First-principles data

Al on Hf's site next to Si on Hf's site in HfO2 [Pca21] (charge 0, spin 1/2, about C1 symmetry, nucleus: Hf with 7 O at 2.04 to 2.25 Å, 2.25 Å from the atom with the most spin) was studied in DFT-HSE06 (remark: a lower, rearranged state exists; the electron may be partly the host's own; the isotropic part lacks core polarization), where its ¹⁷⁷Hf principal hyperfine coupling constant (smallest in magnitude) equals -12.9 MHz, its ¹⁷⁷Hf principal hyperfine coupling constant (middle by magnitude) equals -13.3 MHz and its ¹⁷⁷Hf A-tensor eigenvalue of largest magnitude equals -14.7 MHz.
Within DFT-HSE06, the Ti_Hf–F_O center in HfSiO₄ [I4₁/amd] (charge -1, spin 1, about Cs symmetry, nucleus: Hf with 8 O at 2.10 to 2.31 Å, 3.55 Å from the atom with the most spin) (remark: hardly checked against measurements for such a metal; the isotropic part lacks core polarization) is found to have a ¹⁷⁷Hf principal hyperfine coupling constant (smallest in magnitude) of 5.94 MHz, a ¹⁷⁷Hf principal hyperfine coupling constant (middle by magnitude) of 6.26 MHz and a ¹⁷⁷Hf A-tensor eigenvalue of largest magnitude of 6.56 MHz.